Q: What does PBEsol give for a gallium-for-platinum substitution (Ga<sub>Pt</sub>) in PtPdNi<sub>2</sub>Ge<sub>4</sub> (Pm, #6) (1 of 4 replaced)?
A: The density of states within about 0.4 eV of the Fermi level is 0.358 states/eV per atom.

Task: estimate the r²SCAN result for an antimony-for-niobium substitution (Sb<sub>Nb</sub>) (next to 3 C) in Nb<sub>4</sub>Al<sub>2</sub>CN (P-3m1, #164) (25% Sb doping).
Answer: lattice constant a 3.119 Å, lattice constant c 14.90 Å, mean distance from the doped site to its 3 nearest neighbours 2.792 Å and change in volume per atom 10.29 %

Task: estimate the LDA result for Ba5Ca (Amm2) (remark: doubtful: it relaxed to a cell whose proportions differ from the given one's by over 8%).
Answer: density of states within about 0.2 eV of the Fermi level 1.143 states/eV per atom

Task: estimate the r2SCAN+rVV10 result for a rhenium-for-antimony substitution (Re<sub>Sb</sub>) in rhombohedral antimony tritelluride (1 of 14 replaced).
Answer: lattice constant a 4.266 Å, lattice constant c 30.65 Å, mean distance from the doped site to its 6 nearest neighbours 2.739 Å and change in volume per atom -1.807 %

Task: estimate the r²SCAN result for a neutral zinc vacancy defect (v<sub>Zn</sub>) (12-fold site) in CaZn<sub>2</sub> (P6<sub>3</sub>/mmc, #194) (36-atom supercell, Zn-rich conditions).
Answer: formation energy 1.12 eV

Q: What does HSE06 give for an aluminum-for-zinc substitution (Al<sub>Zn</sub>) (next to 2 Ga and 1 Zn) in Hf<sub>2</sub>Zn<sub>3</sub>Ga (Pmm2, #25) (1 of 18 replaced)?
A: The density of states within about 0.4 eV of the Fermi level is 0.331 states/eV per atom.

Task: estimate the PBEsol result for the (110) facet of ordered Hf<sub>0.5</sub>Ti<sub>1.5</sub>Pd (P4mm, #99) (thickness t = 4.4 Å).
Answer: density of states within about 0.2 eV of the Fermi level 1.387 states/eV per atom

Q: What does r2SCAN+rVV10 give for Ca3HfZr2N6 (C2/m) (remark: doubtful)?
A: The electron effective mass is 0.29 electron masses.

Task: estimate the HSEsol result for the (110) surface of Hf2CuGe (P21/m) (9.0 Å film).
Answer: calculated band gap 0.00 eV

Task: estimate the r2SCAN+SOC result for Ta<sub>9</sub>V<sub>3</sub>Nb<sub>2</sub> (P1, #1).
Answer: density of states within about 0.4 eV of the Fermi level 1.391 states/eV per atom

Task: estimate the PET-OMAD-S (machine-learned potential) result for a neutral Cs interstitial in Cs2PdAuO4 (Amm2) (32-atom cell, from the pure elements).
Answer: formation energy -2.12 eV

Q: What does PBEsol give for a neutral H interstitial in HfPdCu (P4/nmm) (24-atom cell)?
A: The density of states within about 0.4 eV of the Fermi level is 0.310 states/eV per atom.

Q: What does PBEsol give for the (010) facet of Y<sub>2</sub>SSe<sub>2</sub> (Immm, #71) (thickness t = 11.2 Å)?
A: The surface energy is 0.46 J/m².

Q: What does r²SCAN give for Ca<sub>4</sub>MgIn<sub>3</sub> (R-3m, #166)?
A: The elastic constant C33 is 87.73 GPa, the elastic constant C44 is 19.56 GPa, the Poisson's ratio (Hill average) is 0.234, the longitudinal speed of sound in a polycrystal is 4.141 km/s, the transverse speed of sound in a polycrystal is 2.441 km/s and the elastic Debye temperature is 262.9 K.

Q: What does LDA give for an antimony-for-selenium substitution (Sb<sub>Se</sub>) (site 3 of 3) in ordered PbS<sub>0.625</sub>Se<sub>0.375</sub> (Cm, #8) (16.7% Sb doping) (remark: doubtful)?
A: The net spin moment of the cell is 0.133 μB and the largest spin moment on one atom is 0.049 μB.

Q: What does optPBE-vdW give for Ni<sub>6</sub>Cu<sub>3</sub>Sn<sub>2</sub>Sb (P-3m1, #164)?
A: The density of states within about 0.4 eV of the Fermi level is 0.540 states/eV per atom.

Q: What does r²SCAN give for a cadmium-for-mercury substitution (Cd<sub>Hg</sub>) (site 4 of 4) in ordered HgS<sub>0.25</sub>Te<sub>0.75</sub> (R3m, #160) (1 of 16 replaced)?
A: The lattice constant a is 4.546 Å, the lattice constant c is 44.42 Å, the mean distance from the doped site to its 4 nearest neighbours is 2.747 Å and the change in volume per atom is -0.080 %.

Q: What does optB88-vdW give for a zinc-for-platinum substitution (Zn<sub>Pt</sub>) (next to 6 Pt and 6 Sc) in ScPt<sub>2</sub> (Fddd, #70) (1 of 16 replaced)?
A: The density of states within about 0.4 eV of the Fermi level is 0.286 states/eV per atom.

Q: What does LDA give for WMo<sub>2</sub>Se<sub>4</sub>Te<sub>2</sub> (Cm, #8)?
A: The calculated smallest direct gap is 1.273 eV.

Q: What does r2SCAN50 give for a neutral selenium vacancy defect (v<sub>Se</sub>) (site 5 of 5) in MgZn<sub>7</sub>SSe<sub>7</sub> (Cm, #8) (32-atom supercell)?
A: The calculated widest gap near the Fermi level is 4.859 eV and the calculated gap between filled and empty levels is 4.859 eV.

Task: estimate the r²SCAN result for a tin-for-cobalt substitution (Sn<sub>Co</sub>) in CoCl<sub>3</sub> (cobalt trichloride) (C2/m, #12) (1 of 8 replaced) (remark: doubtful: the cells may be in different spin or electronic states, so their differences needn't come from the stated change).
Answer: net spin moment of the cell 27 μB and largest spin moment on one atom 2.910 μB

Task: estimate the r²SCAN result for the neutral oxygen self-interstitial (O<sub>i</sub>) in RuIrO<sub>4</sub> (Cmmm, #65) (24-atom supercell).
Answer: largest shift of a host atom 0.625 Å

Task: estimate the r2SCAN+D3(BJ) result for the (110) surface of Sr3Pt4Ge2 (C2/m) (7.9 Å film).
Answer: surface energy 1.16 J/m²

Q: What does PET-OMat-S (machine-learned potential) give for Ni<sub>9</sub>Ga<sub>3</sub>BC<sub>2</sub> (P-3m1, #164) (remark: doubtful: the cell and its end members may not have kept one structure)?
A: The energy of mixing from Ni3GaC and Ni3GaB in the Pm-3m structure is 1.058 meV/atom.